When SiMe3Cl adsorbed on a free monolayer of WSe2 (coverage 0.66 per nm², intact) is calculated with r2SCAN+rVV10, the shortest nonbonded distance from adsorbate Cl to surface Se is 3.75 Å.